First-principles data

Formula  System  Functional  Remark  Result
protonolysis reaction HfI₄(g) + CH₃SH(g) → Hf(CH₃S)I₃(g) + HI(g)  -  ωB97M-V//ωB97X-D3(BJ)  this method missed its lab check on activation energies  activation enthalpy at 298 K (from separated reactants, singlet path) 64.1 kJ/mol
gallium on the arsenic site near the Al₂O₃/In₀.₅Ga₀.₅As(110) interface  0.7 Å into the In0.5Ga0.5As from interface 1, the upper (110) face of In0.5Ga0.5As against Al2O3, at a site bonded to 1 Al + 2 Ga + 1 In, Fermi level at the VBM of In0.5Ga0.5As, against α-Ga and grey As  HSE06 hybrid DFT  one site in one model; includes a wider rearrangement of the stack; a hybrid's energy for a metal is a doubtful reference; not checked against measurements  formation energy (charge +1) 0.13 eV